DFT results

Calculations on germanium substituting for aluminum in In2AlSb3 (#1) (1 in every 6 substituted) with MACE-MPA-0 (machine-learned potential) yield an energy of substitution of 0.06 eV. With PBEsol, we obtain for Au substituting for Ir in MgScIrNi (F-43m) (1 in 8) an energy of substitution of 0.09 eV. Calculations on iridium substituting for lead in β-PbO (1 in every 16 substituted) with r2SCAN (remark: doubtful: it includes the strain energy of another functional's geometry) yield an energy of substitution of 3.69 eV. With r2SCAN+rVV10, we obtain for sulfur substituting for oxygen in A-site-ordered perovskite LaRu4Cu3O12 (1 in every 24 substituted) an energy of substitution of 2.40 eV. Calculations on Nb substituting for Co (6-fold site) in Hf4Co7Ge6 (Im-3m) (1 in 14) with r2SCAN+rVV10 yield an energy of substitution of 0.38 eV. With HSE06, we obtain for Li substituting for Cu in La2Pd3CuAl4 (P-4m2) (1 in 4) an energy of substitution of 0.26 eV. With LDA, we obtain for silver substituting for aluminum (4-fold site) in mullite-type Bi2Al4O9 (1 in every 8 substituted) (remark: doubtful: it includes the strain energy of another functional's geometry) an energy of substitution of 9.37 eV. Calculations on Bi substituting for Se in MgSe (P42/mnm) (1 in 16) with r2SCAN yield an energy of substitution of 3.80 eV. With LAK, we obtain for phosphorus substituting for tellurium (4-fold site) in Pt4AgTe8 (#119) (1 in every 16 substituted) (remark: doubtful: it includes the strain energy of another functional's geometry) an energy of substitution of 0.21 eV. Calculations on Tl substituting for Al (4-fold site) in Sr2Ag4ZnAl3 (P-4m2) (1 in 12) with vdW-DF2 (remark: doubtful: it includes the strain energy of another functional's geometry) yield an energy of substitution of 0.52 eV. With LDA, we obtain for tin substituting for gallium in ordered In0.5Ga0.25Al0.25N (#111) (1 in every 4 substituted) (remark: doubtful: it includes the strain energy of another functional's geometry) an energy of substitution of 1.82 eV. Calculations on iron substituting for ruthenium in Ta2RuPt (#139) (1 in every 8 substituted) with r2SCAN+rVV10 yield an energy of substitution of 1.26 eV. With LDA, we obtain for Nb substituting for Ti in Ti2GaN (P63/mmc) (1 in 16) (remark: doubtful: it includes the strain energy of another functional's geometry) an energy of substitution of 1.02 eV. With r2SCAN, we obtain for magnesium substituting for sodium (site 1 of 3) in Na2ZrSe3 (#12) (1 in every 12 substituted) an energy of substitution of 0.82 eV. Calculations on In substituting for Zn in a sheet of SnZnS2 (1 in 8) with HSE06 yield an energy of substitution of 1.21 eV. Calculations on silicon substituting for aluminum in GaAlS2Se (#8) (1 in every 6 substituted) with PBEsol yield an energy of substitution of 2.55 eV. Calculations on tungsten substituting for platinum in PtSe2 (#166) (1 in every 8 substituted) with SOGGA11 (remark: doubtful: it includes the strain energy of another functional's geometry) yield an energy of substitution of 0.89 eV. With optB88-vdW, we obtain for gallium substituting for silicon (site 2 of 2) in BaSi2 (#12) (1 in every 16 substituted) (remark: doubtful: it includes the strain energy of another functional's geometry) an energy of substitution of -0.60 eV. With optB88-vdW, we obtain for gold substituting for cobalt in Mn2CoAl (#216) (1 in every 8 substituted) (remark: doubtful: it includes the strain energy of another functional's geometry) an energy of substitution of -0.73 eV. Calculations on chlorine substituting for carbon in B1 NbC (1 in every 16 substituted) with PET-MAD-S 1.6 (machine-learned potential) yield an energy of substitution of 1.05 eV. Calculations on Se substituting for S (site 4 of 5) in Ge4Sb4S5Te5 (P1) (1 in 10) with r2SCAN+rVV10 (remark: doubtful: it includes the strain energy of another functional's geometry) yield an energy of substitution of 0.01 eV. With r2SCAN, we obtain for selenium substituting for sulfur in chalcopyrite CuGaS2 (1 in every 16 substituted) an energy of substitution of 0.36 eV. Calculations on arsenic substituting for sulfur in ordered Cd0.25Zn0.75S0.5Te0.5 (#115) (1 in every 8 substituted) with PBEsol yield an energy of substitution of 1.87 eV. Calculations on nickel substituting for iron in Nb2FeB2 (#127) (1 in every 6 substituted) with PBEsol yield an energy of substitution of 0.13 eV. Calculations on Ni substituting for Ge (site 1 of 3) in La2Zn3AlGe4 (C222) (1 in 12) with PET-OMat-S (machine-learned potential) yield an energy of substitution of -0.75 eV. With PBEsol, we obtain for silicon substituting for gallium in Sr2Au3Ga (#25) (1 in every 4 substituted) an energy of substitution of 0.06 eV. With PET-OMat-S (machine-learned potential), we obtain for arsenic substituting for selenium (site 1 of 5) in ordered Mg0.4Cd0.6Se (#8) (1 in every 15 substituted) an energy of substitution of 1.88 eV. With r2SCAN+rVV10, we obtain for antimony substituting for tungsten in TaWSe4 (#187) (1 in every 4 substituted) an energy of substitution of 3.64 eV. Calculations on silver substituting for indium in rock salt InP (#225) (1 in every 16 substituted) with r2SCAN yield an energy of substitution of 1.10 eV. With HSE06, we obtain for nitrogen substituting for oxygen (next to 3 Bi) in MgBi4O8 (#2) (1 in every 16 substituted) an energy of substitution of 4.64 eV. With r2SCAN-L, we obtain for lead substituting for bismuth in Ba4ScBi3O12 (#229) (1 in every 6 substituted) (remark: doubtful: it includes the strain energy of another functional's geometry) an energy of substitution of 0.17 eV. Calculations on fluorine substituting for nitrogen (site 6 of 6) in Hf4Zr3CN6 (#8) (1 in every 18 substituted) with HSE06 (remark: doubtful: it includes the strain energy of another functional's geometry) yield an energy of substitution of 0.69 eV.